Calculated properties

crystal; space group; functional; volume [Å³/atom]
CoRuPd₂Ge₂; P6̄m2; SevenNet-l3i5 (machine-learned potential); 14